First-principles data

Within HSE06, Sn on In's site next to a vacancy of Zn in InGaZnO4 (P2/m) (an ordered alloy) (remark: the host may rearrange around Sn_In–v_Zn(+1); Sn_In–v_Zn can rearrange into a lower defect) is found to have a (1+/1−) thermodynamic transition level above the valence band edge of 0.85 eV and a (1+/1−) thermodynamic transition level below the conduction band edge of 2.13 eV. Within r2SCAN+rVV10 with HSE06 band edges, a F atom occupying a Te lattice site in CuYCaTeSe2 (#63) (remark: further charges may be stable) is found to have a (1+/1−) thermodynamic transition level above the valence band edge of 0.91 eV and a (1+/1−) thermodynamic transition level below the conduction band edge of 0.55 eV. Within HSE06, H in an interstitial position in InMg2PN4 (#31) is found to have a (1+/1−) thermodynamic transition level above the valence band edge of 2.75 eV and a (1+/1−) thermodynamic transition level below the conduction band edge of 0.46 eV. A Li vacancy defect in C20H44Li2N4 (#2) was studied in r2SCAN+rVV10 with HSE06 band edges, where its acceptor ionization energy (0/1−) equals 1.63 eV and its (0/1−) thermodynamic transition level below the conduction band edge equals 2.70 eV. Mg vacancy in Mg2Ga2SeS4 (P-3m1) was studied in r2SCAN+rVV10 with HSE06 band edges, where its (2+/0) thermodynamic transition level above the valence band edge equals 0.27 eV, its (2+/0) thermodynamic transition level below the conduction band edge equals 1.07 eV, its acceptor ionization energy (0/1−) equals 0.39 eV, its (0/1−) thermodynamic transition level below the conduction band edge equals 0.95 eV, its (1−/2−) thermodynamic transition level above the valence band edge equals 0.44 eV and its (1−/2−) thermodynamic transition level below the conduction band edge equals 0.90 eV. Within PBE0, a Mg atom occupying a Hf lattice site neighboring a La atom occupying a Hf lattice site in monoclinic HfO2 (#14) (remark: the host may rearrange around La_Hf–Mg_Hf(+2); the host may rearrange around La_Hf–Mg_Hf(0)) is found to have a (2+/0) thermodynamic transition level above the valence band edge of 0.54 eV. A C vacancy defect neighboring a C vacancy defect in 4H-SiC (#186) was studied in HSE06, where its (1+/0) thermodynamic transition level above the valence band edge equals 1.67 eV, its donor ionization energy (1+/0) equals 1.47 eV, its acceptor ionization energy (0/1−) equals 2.37 eV, its (0/1−) thermodynamic transition level below the conduction band edge equals 0.77 eV, its (1−/2−) thermodynamic transition level above the valence band edge equals 2.80 eV and its (1−/2−) thermodynamic transition level below the conduction band edge equals 0.34 eV. N on Ga's site in GaAl3N4 (Cm) was studied in HSE06, where its (1−/2−) thermodynamic transition level above the valence band edge equals 3.64 eV, its (1−/2−) thermodynamic transition level below the conduction band edge equals 1.25 eV, its (2−/3−) thermodynamic transition level above the valence band edge equals 3.90 eV and its (2−/3−) thermodynamic transition level below the conduction band edge equals 0.99 eV. The O self-interstitial in Nb2Ba4O9 (#176) was studied in HSE06 (remark: further charges may be stable), where its (0/2−) thermodynamic transition level above the valence band edge equals 2.35 eV and its (0/2−) thermodynamic transition level below the conduction band edge equals 2.80 eV. F in an interstitial position neighboring a F atom occupying an O lattice site in monoclinic ZrO2 was studied in r²SCAN (remark: F_O–F_i(+2) can rearrange into a lower defect; F_O–F_i can rearrange into a lower defect), where its (2+/1+) thermodynamic transition level above the valence band edge equals -0.18 eV. A Co atom occupying a Sn lattice site in Sn2BaO3 (#15) was studied in HSE06, where its acceptor ionization energy (0/1−) equals 1.68 eV and its (0/1−) thermodynamic transition level below the conduction band edge equals 0.05 eV. Within HSE06, Ca on Ga's site in wurtzite GaN (P63mc) (remark: further charges may be stable) is found to have an acceptor ionization energy (0/1−) of 0.49 eV and a (0/1−) thermodynamic transition level below the conduction band edge of 2.71 eV. Experimentally, GaN (P63mc) has a defect level above the valence band of 169 meV, or 0.169 eV (for Ca, acceptor activation energy).